zinc chromite (ZnCr₂O₄) (space group I4₁/amd) / DFT (PBEsol) / total magnetic moment per atom: 0.00 Bohr magnetons per atom
PdFe2Pt4Ni5 (space group Pmm2) / DFT (PBE) / total magnetic moment per atom: 0.91 Bohr magnetons per atom
Co₂MoGe₃ (cobalt molybdenum germanide) (space group Pmc2₁) / DFT (PBE) / total magnetic moment per atom: 0.15 Bohr magnetons per atom
ferberite (FeWO4) (space group P2/c), spins ferromagnetic / DFT (PBE) / total magnetic moment per atom: 0.67 Bohr magnetons per atom
BiVO₃ (bismuth vanadium oxide) (space group P4mm) / DFT (PBE) / total magnetic moment per atom: 0.37 Bohr magnetons per atom
Mn-Fe-Co compound Mn₂Fe₂Co (space group Cm), +3.6% isotropic strain within the (001) plane / DFT (PBEsol) (remark: doubtful) / total magnetic moment per atom: 0.31 Bohr magnetons per atom
NaNiO2 (space group Cmcm), spins alternating (010) planes / DFT (PBEsol) / total magnetic moment per atom: 0.00 Bohr magnetons per atom
MnPtF₆ (manganese platinum fluoride) (space group R3̄) / HSEsol (remark: not the ground state) / total magnetic moment per atom: 0.62 Bohr magnetons per atom
Cr₂OSBr₂ (space group Pmm2) / SCAN / total magnetic moment per atom: 1.00 Bohr magnetons per atom
CuCdNiF₆ (copper cadmium nickel fluoride) (space group P3̄1c) / r2SCAN meta-GGA / total magnetic moment per atom: 0.33 Bohr magnetons per atom
Mn-Fe-Co compound Mn₃Fe₉Co₄ (space group Pmmm), +0.75% [001] uniaxial strain / DFT (PBEsol) / total magnetic moment per atom: 2.06 Bohr magnetons per atom
Co-Pd-Ni compound Co₃Pd₂Ni₃ (space group Pm), -2% isotropic strain within the (001) plane / DFT (PBE) / total magnetic moment per atom: 1.01 Bohr magnetons per atom
Eu₂CoSi₂O₇ (space group P4̄2₁m) / PBE+U / total magnetic moment per atom: 0.92 Bohr magnetons per atom
MgCd₂CoO₄ (magnesium cadmium cobalt oxide) (space group Cm) / DFT (PBEsol) / total magnetic moment per atom: 0.00 Bohr magnetons per atom
Sb2Sr2CaFe2O8 (space group I4/mmm) / PBE+D3(BJ) / total magnetic moment per atom: 0.36 Bohr magnetons per atom
WVO4 (space group Cmmm), +0.5% biaxial strain in the (010) plane / DFT (PBE) / total magnetic moment per atom: 0.36 Bohr magnetons per atom
tetracobalt nitride (Co₄N) (space group Pm3̄m) / r2SCAN+rVV10 / total magnetic moment per atom: 1.33 Bohr magnetons per atom
RbFeTe₂ (rubidium iron telluride) (space group C2/c), at the lattice parameters of KFeTe₂ / HSE06 hybrid DFT / total magnetic moment per atom: 0.00 Bohr magnetons per atom
Co-Au-Al compound CoAuAl (space group P3m1) / r2SCAN meta-GGA / total magnetic moment per atom: 0.49 Bohr magnetons per atom
nickel monoxide (NiO), ultrathin sheet, at the lattice parameters of CuO / DFT (PBEsol) / total magnetic moment per atom: 0.57 Bohr magnetons per atom
Cr₄VN₅ (chromium vanadium nitride) (space group R3̄m) / DFT (PBEsol) (remark: doubtful) / total magnetic moment per atom: 0.80 Bohr magnetons per atom
NaMnHfF₇ (sodium manganese hafnium fluoride) (space group Cmcm) / r2SCAN meta-GGA / total magnetic moment per atom: 0.50 Bohr magnetons per atom
CrTaTe4 (space group P2/m), -2% uniaxial strain along [010] / rev-vdW-DF2 / total magnetic moment per atom: 0.42 Bohr magnetons per atom
RbLiTi₄O₈ (rubidium lithium titanium oxide) (space group F4̄3m) / RPBE / total magnetic moment per atom: 0.08 Bohr magnetons per atom